Simulation summary

Q: What does hybrid DFT (HSE06) give for S on O's site in HfZrO4 (Pc) (polar orthorhombic phase, Hf and Zr in alternate (001) planes, charge -1, spin 1/2, on the O site with 1 Hf and 2 Zr at a mean 2.11 Å, about C1 symmetry, nucleus: S with 2 Zr at 2.37 to 2.41 Å, 2 Hf at 2.47 to 3.00 Å and 2 O at 2.62 to 2.72 Å, part of the defect, 2.37 Å from the atom with the most spin) (remark: the isotropic part lacks core polarization)?
A: The isotropic component of the sulfur-33 hyperfine interaction is -3.95 MHz and the ³³S axial hyperfine coupling constant b (where A∥ = a + 2b) is -0.22 MHz.

Q: What does DFT (r2SCAN) give for an In atom (bonded to 4 O and 1 H; to 5 O without the defect; 1.82 Å from the defect) at an O vacancy holding one H (charge -1; as H on metal; the missing O was bonded to 1 In and 3 Zn; nearest metals Zn at 1.7 Å, Zn at 1.9 Å, In at 2.1 Å, Zn at 2.6 Å and Zn at 2.9 Å) in amorphous indium-zinc oxide (1:5 In:Zn) (remark: not checked against measurements; a learned potential made the glass; it may ionize in a larger cell; metals trap two of the electrons, and in HSE06 such forms are almost never as stable as charge +1; without the cell's charged background, about 0.2 eV higher per unit of positive charge; with the core hole its sign may differ)?
A: The ΔEB(In 1s, initial state) with respect to the pristine-film In average is 0.15 eV and the ΔEB(In 1s, initial state) with respect to the same site in the defect-free cell is 0.10 eV.

Q: What does LAK give for Si on Hf's site in a stack of amorphous HfO2 between TiN(001) electrodes (3.1 Å from the electrode's outer plane at interface 1, in the amorphous HfO2, at a site bonded to 1 N + 5 O, 8.6×10¹³ per cm²) (remark: one site in one model; the defect moves or rebonds away from this site; includes a wider rearrangement of the stack; only its sign was checked against measurements)?
A: The change in electron barrier height, ΔΦB,n (positive = higher EWF) is -0.11 eV.

Q: What does RPBE//rev-vdW-DF2 give for the reaction Ru(acac)2(CO)2(g) + 1/2 Si2H6(g) → Ru(s) + SiH3OC(CH3)(CHC(CH3)(O))(g) + 7/2 CHCOH(g) + 1/4 O2(g) (acac: acetylacetonate) (remark: this method missed its lab check, putting depositions too far uphill)?
A: The ΔE_rxn (electronic) is 10.60 eV, the reaction free energy at 200 °C with each gas at 1 bar is 7.49 eV, the reaction free energy at 300 °C with each gas at 1 bar is 6.90 eV and the reaction free energy at 400 °C with each gas at 1 bar is 6.32 eV.

Q: What does harmonic transition-state theory on RPBE//rev-vdW-DF2 give for the reaction CH3OH* → CH3* + OH* on Mo(110) precovered with 2.3 (EtCp) per nm² (surface cell area 1.75 nm²)?
A: The log10 of the reverse reaction rate per site in s⁻¹ at unit coverages and 300 °C is -7.6 and the log₁₀ of the reaction probability per gas-surface collision at 300 °C, without blocking by the layer is -17.3.

Task: estimate the HSE06 on r2SCAN geometries result for an O atom (bonded to 4 Zn; 3.40 Å from the defect) at an O vacancy holding two H (charge 0; as two H on metals; the missing O was bonded to 1 Ga and 3 Zn; nearest metals Ga at 1.6 Å, Zn at 2.1 Å, Zn at 2.2 Å, Zn at 3.0 Å and Zn at 3.5 Å) in amorphous gallium-zinc oxide (1:5 Ga:Zn) (remark: such values missed their lab check; a learned potential made the glass; includes a lasting rearrangement of the glass).
Answer: C_Q(¹⁷O) 4.44 MHz

Task: estimate the harmonic transition-state theory on r2SCAN+rVV10//rev-vdW-DF2 result for the reaction Ru(acac)2(CO)2* → Ru(acac)(CO)2* + acac* on Al-terminated RuAl(100) precovered with 22.3 Ru per nm² (1.61 nm² cell, acac: acetylacetonate) (remark: the same calculation in rev-vdW-DF2 missed its lab check on clean surfaces' barriers; the program warned about an electronic state; the search may have missed a lower arrangement of the layer; DFT didn't follow the whole path; may be too fast, as any rise to the separated fragments isn't counted).
Answer: log10 of the probability of reaction per surface impingement from the gas at 300 °C 0.0

Q: What does DFT (r2SCAN) give for an O atom (bonded to 3 Ga; 2.84 Å from the defect) at interstitial H (charge -1; as H on metal; nearest metals Ga at 1.7 Å, Ga at 1.8 Å, Ga at 2.6 Å, Ga at 2.9 Å and Ga at 3.2 Å) in amorphous Ga2O3 (remark: not checked against measurements; a learned potential made the glass; usually not the lowest form at this charge; without the cell's charged background, about 0.2 eV higher per unit of positive charge; with the core hole its sign may differ)?
A: The ΔEB(O 1s, initial state) with respect to the pristine-film O average is -0.20 eV and the ΔEB(O 1s, initial state) with respect to the same site in the defect-free cell is -0.57 eV.

Q: What does r2SCAN+rVV10 give for the reaction Zr-O + NH3 → Zr-NH2 + H-O of one molecule with one Zr-O bond in a-ZrSiO4 (at one 1.93 Å bond picked for a low transition state and for a low product, with the attacked Zr bonded to 7 O, and the leaving O to 2 Zr at an angle of 116° to the bond, in the product) (remark: a learned potential made the glass; other bonds change too; the attacked bond doesn't fully break)?
A: The interatomic distance from the attacked Zr center to the leaving-group O is 2.12 angstrom, the distance from the molecule-derived N to the attacked Zr site is 2.20 angstrom, the r(N_mol···H_transferred) is 2.56 angstrom and the leaving O–transferred H separation is 1.00 angstrom.

Q: What does binary-encounter-Bethe (BEB) theory on G0W0 levels//ωB97X-D3(BJ) give for gaseous GeCl3(OMe) (name: trichloro(methoxy)germane) (remark: not checked against measurements)?
A: The total ionisation cross section σ_ion for 12 eV electrons is 0.0296 Å², the total ionisation cross section σ_ion for 15 eV electrons is 1.77 Å², the total ionisation cross section σ_ion for 20 eV electrons is 5.79 Å², the total ionisation cross section σ_ion for 30 eV electrons is 11.5 Å², the total ionisation cross section σ_ion for 50 eV electrons is 16.2 Å² and the total ionisation cross section σ_ion for 70 eV electrons is 17.2 Å².

Q: What does RPBE give for a near-interface Si dangling bond with three C back-bonds at nitrided SiO2 on polar-face 4H-SiC (0.7 Å into the 4H-SiC from interface 1, the Si face, (0001), of 4H-SiC against nitrided SiO2, total charge 0, reaction: Si-F + H2O → Si-OH + HF) (remark: one path at one site in one model; an end point may not be fully relaxed; not checked against measurements)?
A: The energy at the top of the reaction barrier, taking the isolated uncharged passivated site plus H2O in vacuum as zero is 2.34 eV and the final-state energy EFS measured from the neutral passivated site and gas-phase H2O at infinite separation is 0.56 eV.

Task: estimate the r2SCAN on r2SCAN+rVV10 geometries result for a Cl atom (in AlCl2; bonded to Al) of reacted AlCl3 (split into AlCl2 (on Hf and O) and Cl (on Hf)) on OH-terminated m-HfO2(001) (7.6 bridging OH nm⁻²) (adsorption density 0.95 nm⁻²) (remark: other products may be lower).
Answer: atoms-in-molecules (AIM) charge on Cl in the ground state -0.81 e, q_Bader(Cl) with the core hole (hole charge included) 0.03 e and gain in QTAIM electron population of the adsorbate due to the core hole (exaggerates the charge transfer) 0.15

Task: estimate the PBEsol ΔSCF on r2SCAN+rVV10 geometries result for a C atom (in C3H7O; bonded to 3 H and C; one of 2 alike) of reacted iPrOH (split into C3H7O (on Ta) and H (on Ta)) on Ta(110) (clean surface) (adsorption density 0.81 nm⁻²) (remark: other products may be lower).
Answer: C 1s binding energy (referenced to the Fermi level, calibrated to one measured line) 284.81 eV

Task: estimate the HSE06+D3(BJ)//r2SCAN+rVV10 result for Bi6 adsorbed on single-layer 1T-PtSe2 (non-reacted adsorption configuration) (remark: the same calculation in r2SCAN+rVV10 missed its lab check).
Answer: energy of the non-flat (heaped or upright) geometry referenced to the flat-lying geometry -1.77 eV

Task: estimate the binary-encounter-Bethe (BEB) theory on G0W0 levels//ωB97X-D3(BJ) result for gaseous SbPhCl2 (name: dichloro(phenyl)antimony) (remark: not checked against measurements).
Answer: total ionisation cross section σ_ion for 10 eV electrons 0.161 Å², total ionisation cross section σ_ion for 12 eV electrons 1.32 Å², total ionisation cross section σ_ion for 15 eV electrons 4.63 Å², total ionisation cross section σ_ion for 20 eV electrons 10.4 Å², total ionisation cross section σ_ion for 30 eV electrons 18.4 Å² and total ionisation cross section σ_ion for 50 eV electrons 24.3 Å²

Q: What does RPBE//r2SCAN+rVV10 give for the reaction I* + H* → HI(g) (recombinative desorption) at the two atoms of one dimer (Ge-I and Sn-H) on otherwise Cl-passivated Ge(001)-2×1 surface (2.56 nm² surface cell) (remark: r2SCAN+rVV10 missed its lab check on barriers)?
A: The ΔE‡ is 0.87 eV, the energy barrier of the reverse surface reaction, from adsorbed products is 0.18 eV and the max(Ej − Ei) over all states i and later states j of the reaction path, including the desorbed state is 0.88 eV.

Task: estimate the DD-r2SCAN result for N on O's site next to a vacancy of O in bixbyite In2O3 (Ia-3) (net spin 1 μB at charge +2 and 0 μB at charge +1, in a metastable form at charge +2) (remark: one charge is never the lowest (negative U); the host also self-traps holes; such values missed their lab check).
Answer: luminescence band width at 0 K for capture of a hole by the defect with charge +1 0.39 eV

Q: What does PBEsol on r2SCAN geometries give for vacancy-mediated migration of manganese in tetragonal Ru2Al3 (I4/mmm, No. 139) (replacing ruthenium, with a ruthenium-site vacancy as its partner) (remark: not checked against measurements; an upper bound; activation energies built on it missed their lab check)?
A: The migration barrier within the (001) plane is 3.24 eV, the upper bound on the 3D migration barrier is 6.13 eV and the highest transition-state energy among the impurity hops, referenced to the ground-state impurity–vacancy complex is 2.52 eV.

Task: estimate the HSE06 ΔSCF result for a Si atom (bonded to 1 F at 1.60 Å, 1 O at 1.64 Å and 2 Si at 2.35 Å; bonded to the added F; 0.5 Å into the Si from the Si/SiO2 interface at the channel's lower face) at a Si dangling bond (backed by two Si and one O) with added F (charge 0; 0.2 Å into the amorphous SiO2 from the Si/SiO2 interface at the channel's lower face) in a stack of film of HfO2 on nitrided-SiO2/Si(001) (remark: atoms' shifts narrowly missed their lab check; one small model of the interface; the frozen core made Si's shifts 12% too large in test molecules).
Answer: ΔBE(Si 2p) vs. the interior mean of defect-free Si 2.08 eV

Task: estimate the DFT-PBEsol result for the band of the O-H stretch of hydrogen-bonded OH bonded to Hf and Si (one mode per cell) at the reacting site after the step O-HfCl3* + H2O2 → O-HfCl2(OOH)* + HCl (earlier: HfCl4 binds at O-H and loses Cl as HCl) on α-cristobalite SiO2(101) with 4.9 single silanols per nm² (1.6 nm² cell) (remark: not checked against measurements; the product may have lower forms).
Answer: out-of-plane IR intensity per cell 15 km/mol

Q: What does DFT-PBEsol give for Al diffusion along the Σ7 (111) twist grain boundary in fcc Cu (remark: the same calculation in r2SCAN missed its lab check)?
A: The ΔE for moving the solute from its most stable bulk Cu site to the segregation site (negative = downhill) is -0.08 eV.

Q: What does RPBE//r2SCAN+rVV10 give for the etch step (*Ge)2(*GeI)GeI + H2O(g) + H2O(g) → (*Ge)2(*GeI)Ge(OH) + HI(g) + H2O(g) (H2O replacing I, with a second H2O as the proton's relay) on Ge(100)(2×1)-I, one I atop each dimer atom (1.28 nm² surface cell) (remark: r2SCAN+rVV10 missed its lab check on barriers; the saddle covers only part of the step)?
A: The ΔE‡ relative to the adsorbed state is 0.73 eV, the energy of the transition state relative to the isolated reactants is 1.41 eV, the ETS − E_intermediate for the reverse step is 1.29 eV and the largest cumulative energy rise from any state to a later one on the reaction and desorption pathway is 1.41 eV.

Q: What does harmonic transition-state theory on RPBE//rev-vdW-DF2 give for the conversion of adsorbed CH3OH to adsorbed CH3O plus adsorbed hydrogen on Ir(111) covered beforehand by 1.9 hfac per nm² (1.61 nm² cell, hfac: hexafluoroacetylacetonate) (remark: the barrier may be too high, as the path starts above the reactants' lowest state)?
A: The log10 of the reverse reaction rate per site in s⁻¹ at unit coverages and 300 °C is 5.0.

Task: estimate the LAK on r2SCAN geometries result for a Zn atom (bonded to 4 O; 2.73 Å from the defect) at an O vacancy (charge +2; the missing O was bonded to 2 In and 2 Zn; nearest metals In at 2.4 Å, Zn at 2.5 Å, Zn at 2.7 Å, In at 2.8 Å and Zn at 2.9 Å) in amorphous indium-zinc oxide (1:2 In:Zn) (remark: such values missed their lab check; a learned potential made the glass; includes a lasting rearrangement of the glass).
Answer: ⁶⁷Zn C_Q 25.4 MHz

Task: estimate the LAK on r2SCAN geometries result for a Zn atom (bonded to 4 O; 3.78 Å from the defect) at an O vacancy (charge 0; the missing O was bonded to 3 Ga; nearest metals Ga at 1.5 Å, Ga at 1.9 Å, Ga at 2.2 Å, Ga at 3.1 Å and Zn at 3.4 Å) in amorphous gallium-zinc oxide (2:1 Ga:Zn) (remark: such values missed their lab check; a learned potential made the glass; includes a lasting rearrangement of the glass).
Answer: ⁶⁷Zn C_Q 29.1 MHz

Task: estimate the one-shot HSE06 on r2SCAN+rVV10 orbitals and geometries result for an m-Hf0.5Zr0.5O2 (001) slab in vacuum (P21/c, 6 cation layers) (Hf and Zr in alternate planes, 2×1 cell, bare, doped with 1 Si for Hf per 53 Å² cell, dopants in the middle layers) (remark: not checked against measurements; the k-mesh can miss a band edge).
Answer: E_vac − E_VBM at the face with the higher vacuum level before doping 8.57 eV, vacuum level minus VBM at the face whose vacuum level was lower before doping 8.13 eV, electron affinity at the face with the higher vacuum level before doping 3.29 eV, electron affinity of the surface that had the lower vacuum level before doping 2.85 eV and calculated VBM–CBM gap (counting any surface states) 5.28 eV

Q: What does ωB97M-V/C-PCM//B3LYP-D4 give for Ge-Ge bond cleavage by F⁻ in the germanium cluster model Ge(GeH3)(OH)F-GeH3 in water (associative pathway, 3 additional explicit waters, etchant concentration 1 mol/L) (remark: this method missed its lab check)?
A: The reactant-complex free energy at 25 °C, referenced to the free reactants is 26.0 kJ mol⁻¹, the G(TS1) − G(separated reactants) for Ge–F formation at 25 °C is 31.7 kJ mol⁻¹, the ΔG for forming the first intermediate, an adduct, from the separate reactants at 25 °C is 10.7 kJ mol⁻¹, the Gibbs energy of the second transition state relative to the separated reactants (Ge-O forms and Ge-Ge breaks, 25 °C) is 116.5 kJ/mol, the Gibbs energy of the 2nd intermediate with respect to the infinitely separated reactants at 25 °C (bond ruptured, new group attached to the centre) is 90.4 kJ mol⁻¹ and the free energy of the H-transfer transition state TS3 relative to the isolated reactants at 25 °C is 96.5 kJ mol⁻¹.

Task: estimate the DD-PBE0 on HSE06 geometries result for a gold–germanium defect pair (Au_Si–Ge_Si) in Si (charge 0, spin 3/2, about C3v symmetry, nucleus: Au with 3 Si at 2.42 Å and 1 Ge at 2.52 Å, part of the defect and with the most spin) (remark: transition-metal guests' couplings missed their lab check; the ground state is unsure; the orbital term is left out, and may be large).
Answer: ¹⁹⁷Au Fermi contact term a_iso -30.4 MHz and axial hyperfine constant b of the ¹⁹⁷Au nucleus (where A∥ = a + 2b) -0.70 MHz

Task: estimate the DFT (r2SCAN) result for a Zn atom (bonded to 4 O; to 5 O without the defect; 3.74 Å from the defect) at interstitial H (charge -1; as H on metal; nearest metals Zn at 1.6 Å, Zn at 1.7 Å, Ga at 2.5 Å, Zn at 2.5 Å and Ga at 3.0 Å) in non-crystalline In–Ga–Zn oxide with [In]:[Ga]:[Zn] = 2:1:3 (remark: such values missed their lab check; a learned potential made the glass; usually not the lowest form at this charge).
Answer: ⁶⁷Zn C_Q 17.9 MHz and quadrupole asymmetry parameter η 0.14

Q: What does DFT-PBEsol give for a single Ni adatom at an A step (with a square microfacet) of Mg(0001) (remark: the adatom is metastable, as it's lower once it enters or rearranges the surface)?
A: The energy at the lower step edge relative to the terrace is -1.019 eV.

Task: estimate the ωB97M-V/SMD//B3LYP-D4 result for Sn-O bond breaking by acid hydrolysis (H3O⁺, aqueous) in the SnF3-OSn(OH)3 cluster model of SnO2 (3 additional explicit water molecules, 1 M etchant, hydrolysis) (remark: this method missed its lab check; the change with temperature is unreliable; the metal has fewer neighbors than in many solids, so may react far more easily than its film; the metal may hold too few waters; ωB97M-V's barriers on metals are below measured ones; forms with a further bridge, which can be much lower, were left out).
Answer: activation free energy at 80 °C (largest rise from the reactants or any earlier minimum) 65.9 kJ mol⁻¹, common logarithm of the transition-state theory (TST) rate per bond per second in 1 molar etchant at 80 °C 3.1, activation free energy at 160 °C (largest rise from the reactants or any earlier minimum) 66.8 kJ mol⁻¹ and common logarithm of the transition-state theory (TST) rate per bond per second in 1 molar etchant at 160 °C 4.9

Task: estimate the G0W0@ωB97X-D3(BJ)//ωB97X-D3(BJ) result for gaseous Mo(dmae) (name: (2-dimethylaminoethoxo)molybdenum) (remark: not checked against measurements).
Answer: binding energy of the occupied level numbered 7 from the HOMO, degenerate sets counted once 10.1 eV, binding energy of the occupied level numbered 8 from the HOMO, degenerate sets counted once 10.4 eV, binding energy of the occupied level numbered 9 from the HOMO, degenerate sets counted once 10.6 eV, binding energy of the occupied level numbered 10 from the HOMO, degenerate sets counted once 13.1 eV, binding energy of the occupied level numbered 11 from the HOMO, degenerate sets counted once 13.3 eV and binding energy of the occupied level numbered 12 from the HOMO, degenerate sets counted once 13.9 eV